Computed values

HSE06 predicts that MnO8S2Sr (R-3) has a highest Mn on-site moment magnitude within atom-centered spheres of 4.34 μ_B.
r2SCAN gives CuLiMgS2 (Pccm) a convex hull distance ΔE_hull of 87 meV/atom, a cohesive energy per atom of 3.72 eV per atom and a density of 2.74 g cm⁻³.
r2SCAN predicts that Ca3Rh8Y (R3m) has an Y 4d PDOS per atom integrated over occupied states of 2.0, an occupied Y 4d band center relative to the Fermi level of -2.29 eV, a Rh 4d PDOS per atom integrated over occupied states of 8.4 and an occupied Rh 4d band center relative to the Fermi level of -2.24 eV.
r2SCAN predicts that Sr2CoGa6 (C2/m) has an elastic constant C11 of 51.4 GPa, an elastic constant C12 of 17.2 GPa, an elastic constant C13 of 36.7 GPa, an elastic constant C22 of 112 GPa, an elastic constant C23 of 46.6 GPa and an elastic constant C33 of 81.0 GPa.
HSE06 gives LiLuW2O8 (P2/c) a calculated band gap of 5.1 eV.
r2SCAN gives Au2PtSc3 (P4/mmm) a Fermi-level density of states g(EF) in the presence of SOC of 0.58 per eV per atom.
r2SCAN gives Ni2ScTi2 (P4/mbm) a Curie point of 36 K, a TMF of 66 K, a ΘCW of 66 K and an energy span of the magnon dispersion of 129 meV.
r2SCAN gives Ba3Cl4Li2O7V2 (C2/m) an electron density-of-states effective mass of 5.9 m0, a 300 K effective density of conduction-band states NC of 3.6e+20 per cm³, an energy difference between the first and second conduction bands of 0.02 eV, an effective mass of holes of 37 m0, a valence-band density-of-states effective mass of 14 m0 and an effective valence band density of states (300 K) of 1.4e+21 per cm³.
r2SCAN+rVV10 predicts that NaPS4Tl2 (I-42m) has an effective mass of electrons of 0.66 m0.
r2SCAN+rVV10 gives Br2O11Te4Zr2 (P-1) an effective mass of electrons of 1.90 m0.
r2SCAN gives Cu3IrSc4 (P4/mmm) a ħω_p of 4.66 eV, an rms Fermi velocity ⟨v_F²⟩^(1/2) of 4.75 ×10⁵ m/s, an interconnect figure of merit ρλ of 11.2 ×10⁻¹⁶ Ω m², a lowest plasma frequency ωp of 4.50 eV, a ħω_p (max) of 4.74 eV and a resistivity–mean free path product along the best axis of 10.8 ×10⁻¹⁶ Ω m².
r2SCAN gives AlHf2Ru3 (P4/mmm) a shear elastic modulus of 103 GPa, an E of 266 GPa, a ν of 0.29, a density of 12.1 g cm⁻³, a bulk modulus −V(∂P/∂V) of 212 GPa and an A^U of 0.35.